Calculated properties

At the HSE06 level, Se incorporated on the O sublattice (Se_{O}) in Ca4NiO6 (R-3c, no. 167) (1-in-24 replacement) shows a calculated largest gap near E_F of 2.057 eV, a calculated energy of the lowest unoccupied state relative to the highest occupied state of 2.057 eV, a net spin magnetisation per cell of 2 μ_B and a largest single-site spin moment (m_max) of 0.886 μ_B.
At the evGW@r2SCAN level, Ba substituting for Rb (4-fold site) in Rb2PdO2 (Cmc21) (1 in 12) (remark: doubtful) shows a calculated largest gap near E_F of 1.977 eV and a calculated energy of the lowest unoccupied state relative to the highest occupied state of 1.977 eV.
At the r2SCAN level, Au2In (I4mm) shows an a-axis length of 11.17 Å and a c of 8.418 Å.
At the HISS level, Li2WPd9 (P4/mmm, no. 123) shows a calculated energy band gap of 0.00 eV.
At the HSE06 level, a neutral Ga-on-Ge antisite in La3Ga3Ge (Imm2) (35-atom cell, from the pure elements) (remark: doubtful: it includes the strain energy of another functional's geometry) shows an energy of formation of 0.36 eV.
At the HISS level, a (1 1 1)-oriented La3Sb surface (Pm-3m, no. 221) (d_slab = 8.5 Å) shows a work function φ of 2.86 eV.
At the r2SCAN level, a neutral Mn antisite on the Ca site (Mn_{Ca}) in a sheet of Ca2MnBr6 (27-site supercell) shows a net spin magnetisation per cell of 20 μ_B and a largest single-site spin moment (m_max) of 4.641 μ_B.
At the r2SCAN level, a (0 0 1)-oriented V11Fe surface (Immm, no. 71) (d_slab = 18.6 Å) shows a mean nearest-neighbour distance of 2.493 Å, a film thickness t from the outermost nuclear positions of 16.47 Å and a minimum interatomic distance of 2.411 Å.
At the PBEsol level, S incorporated on the O sublattice (S_{O}) (site 3 of 4) in LiHZnCO4 (Pmn21, no. 31) (1-in-16 replacement) shows a calculated largest gap near E_F of 3.575 eV and a calculated energy of the lowest unoccupied state relative to the highest occupied state of 3.575 eV.
According to r2SCAN, Ti3MoRh (Cmcm) has a calculated energy band gap of 0.00 eV.
At the HSE06 level, Cs2LiAgBr3Cl (P4mm, no. 99) shows a calculated energy band gap of 3.28 eV.
At the LDA level, MgNiP (P4/nmm) shows a calculated energy band gap of 0.00 eV.
According to r2SCAN, a (0 1 0)-oriented Sc5S6 surface (C2/m, no. 12) (d_slab = 10.9 Å) has a surface energy γ of 1.56 J m⁻².
According to PBEsol, Be incorporated on the Cd sublattice (Be_{Cd}) in chalcopyrite cadmium germanium diphosphide (I-42d, no. 122) (1-in-8 replacement) has a calculated largest gap near E_F of 0.794 eV and a calculated energy of the lowest unoccupied state relative to the highest occupied state of 0.794 eV. Experimentally, undoped CdGeP2 (chalcopyrite, I-42d) has a band gap of 1.72 eV.
According to HSE06, Pd2CuSn (P4/mmm) has a N(E) within ~0.4 eV of E_F of 0.305 states/eV per atom.
At the r2SCAN level, a (0 1 0)-oriented Au2Cu surface (Pnma, no. 62) (d_slab = 6.0 Å) (remark: doubtful) shows a N(E) within ~0.2 eV of E_F of 0.303 states/eV per atom.